Computed values

rhombohedral Mg$_{6}$TeSO$_{12}$ in R$\bar{3}$, No. 148 was studied in GGA-PBEsol, where its static dielectric constant equals 10. monoclinic hafnium trisulphide in P2$_{1}$/m, No. 11 (biaxially strained by +4.5% in the (001) plane) was studied in PBE+D3(BJ) (remark: doubtful), where its static dielectric constant equals 11. trigonal silicon(IV) oxide in P3$_{1}$21, No. 152 (under biaxial strain of +3.6% in the (0001) plane, other dimensions fixed) was studied in GGA-PBEsol, where its static dielectric constant equals 5. Experiment gives unstrained SiO2 (quartz, P3121) a static permittivity of 4.34 (single crystal, 290 to 295 K, at 30 MHz). Within PBE+D3(BJ), trigonal W$_{2}$SSe$_{3}$ in P3m1, No. 156 (biaxially strained by +1.5% in the (0001) plane) (remark: doubtful) is found to have a static dielectric constant of 13. Within GGA-PBEsol, NaCl-type barium monosulfide (biaxially strained by +0.5% in the (001) plane) is found to have a static dielectric constant of 15. As measured, unstrained BaS (Fm-3m) has a static permittivity of 11.3. NaSbN2 in R-3m was studied in GGA-PBEsol, where its static dielectric constant equals 15. tetragonal KMgYN$_{2}$ in P$\bar{4}$m2, No. 115 (at a pressure of 3 GPa) was studied in GGA-PBEsol, where its static dielectric constant equals 10. Within GGA-PBEsol, tetragonal MgZnO$_{2}$ in P4/mmm, No. 123 (under biaxial strain of +1.5% in the (001) plane, other dimensions fixed) is found to have a static dielectric constant of 19.